[DFT-LDA] Rh2NiAl [Fm-3m]: total magnetic moment per atom = 0.36 Bohr magnetons per atom
[rMS-RPBEl] Mg13Mn [C2/m] (remark: not the ground state): total magnetic moment per atom = 0.24 Bohr magnetons per atom